First-principles data

- Ho1 Ni1 Sc1(201) surface in Pnma, spin polarization neglected: r2SCAN meta-GGA work function φ 2.91 eV
- Nb6AlSn in Pm-3, (111) surface: DFT (PBEsol) work function φ 3.86 eV
- Al1 Os4 Si3(110) surface in P4/mmm: DFT (PBEsol) work function φ 5.12 eV
- Ge1 Pd1 Te1(201) surface in P213: r2SCAN+rVV10 work function φ 4.68 eV
- Na4 O1 Pd2(105) surface in I4/mmm: r2SCAN meta-GGA work function φ 2.49 eV
- MgTaN2 in I41/amd, (100) surface: r2SCAN meta-GGA work function φ 2.22 eV
- Ag1 Cd1 Sc1(110) surface in I4mm: r2SCAN+rVV10 work function φ 4.18 eV
- CoPt in Pmma, (101) surface: r2SCAN meta-GGA work function φ 4.62 eV
- C2 Dy3 Nd3 Pb2(10-14) surface in R-3m: r2SCAN meta-GGA work function φ 2.48 eV
- Bi1 Sc4 Si1 Te2(01-18) surface in R-3m: r2SCAN meta-GGA work function φ 3.68 eV
- Re3B in R-3c, (11-23) surface: r2SCAN meta-GGA work function φ 5.18 eV
- Ba2BiO4 in I4/mmm, (211) surface: r2SCAN meta-GGA work function φ 3.24 eV
- C3 Mo2 Ti2(001) surface in C2/m: r2SCAN meta-GGA work function φ 3.75 eV
- H4 Li1 Pd3(100) surface in I4/mmm: r2SCAN meta-GGA work function φ 4.45 eV
- Ga1 Li1 Mg1(100) surface in Pnma: r2SCAN meta-GGA work function φ 3.23 eV
- Mo4 Ru1 Si3(321) surface in I4/mcm: r2SCAN meta-GGA work function φ 4.48 eV